## N3 V1 Zn2 [Cmc2₁], C substituting for N (C_N), 4a position, fractional coordinates 0, 0.35, 0.85, equilibrated with the crystal's decomposition phases
r2SCAN with HSE06 band edges results
defect formation energy with EF halfway between the VBM and CBM: 2.90 eV